Simulation summary

orthorhombic Ni$_2$BaP$_4$, r2SCAN structure, axes a < b < c / HSE06 + Boltzmann transport with a constant mean free path (remark: not checked against measurements) / [ρ(B) − ρ(0)]/ρ(0) (orbital, B ⊥ J, mean of three axes, Bλ = 100 T nm) 1.1 % / [ρ(B) − ρ(0)]/ρ(0) (orbital, B ⊥ J, mean of three axes, Bλ = 1000 T nm) 44 % / relative resistivity change from orbital motion in a longitudinal magnetic field, averaged over three axes at Bℓ = 100 T nm 0.25 % / relative resistivity change from orbital motion in a longitudinal magnetic field, averaged over three axes at Bℓ = 1000 T nm 8.4 %
adsorbed atomic C on Si-terminated CoSi$_2$(111) precovered with CO at 3.6 × 10¹⁴ cm⁻², 1.12 nm² cell / rev-vdW-DF2 / adsorbate net charge from Bader charge analysis -1.66 e / ΔΦ (after minus before adsorption) 0.05 eV / harmonic ν$_{max}$ of the adsorbate 719 cm-1
HNEt2 adsorbed on amorphous SiO2 with 4.1 OH per nm², coverage 0.69 per nm², intact / HSE06-D3//r2SCAN+rVV10 (remark: the same calculation in r2SCAN+rVV10 missed its lab check; one small patch, and a learned potential made the glass; the surface is metastable, as it has a lower form; at best metastable, as a reacted form is lower in r2SCAN+rVV10) / adsorption energy E$_{ads}$ (negative = exothermic) -1.11 eV
C–O bond scission of adsorbed CO to C* and O* on Rh(111) / rev-vdW-DF2 (remark: not checked against measurements) / reaction energy for separately adsorbed reactants and products 0.96 eV
InGaZnO$_4$ (IGZO) [P2/m], point defect F$_{\mathrm{i}}$, Ga and Zn ordered in rows, charge 0, spin 1/2, about Cs symmetry, nucleus: O with 2 Ga at 1.81 to 2.00 Å, with the most spin / PBEsol on HSE06 geometries / ¹⁷O isotropic hyperfine coupling constant -20.4 MHz / axial component of the ¹⁷O hyperfine tensor, (A∥ − A$_{iso}$)/2 -76.4 MHz / eQV_zz/h at the ¹⁷O nucleus -6.40 MHz / integrated spin magnetization in the atom's Voronoi volume 0.479 electrons
clean (100) surface of TiN, reaction RuO4 → RuO3* + O* at a full inhibitor layer of bis(dimethylamino)dimethylsilane (bound by SiMe2(NMe2)2 → SiC4H12N* + C2H6N*; 1.1 per nm²), less one molecule per cell,, 1.78 nm² cell / optB88-vdW//r2SCAN+rVV10 (remark: not checked against measurements; its electronic state is in doubt; other bonds change too) / adsorbed-product state energy with respect to the isolated reactants -8.09 eV
an isolated pair of neutral O and Sr atoms, lowest electronic state found, classical scattering by the repulsive part of the potential, by centre-of-mass energy / scalar-relativistic CCSD(T) (remark: not checked against measurements) / transport cross-section σ$_{tr}$ at E = 100 eV 2.63 Å² / transport cross-section σ$_{tr}$ at E = 300 eV 1.60 Å² / transport cross-section σ$_{tr}$ at E = 1000 eV 0.770 Å² / transport cross-section σ$_{tr}$ at E = 3000 eV 0.342 Å²
Si (silicon) [Fd$\bar{3}$m], under a constant hydrostatic pressure of 8 GPa, in shear on (111) along [11-2], other stresses relaxed, stress and strain counted from the hydrostatic state / PBEsol (remark: not checked against measurements) / theoretical strength in shear τ$_{th}$ (first local maximum of the Cauchy stress) 5.21 GPa / engineering shear strain at peak shear stress 21 %